Calculations on CASN (space group Cc) (on the r2SCAN structure) with B3LYP yield a calculated least direct gap of 5.16 eV. Experimentally, CaAlSiN3 (orthorhombic, Cmc21) has a band gap of 4.91 eV.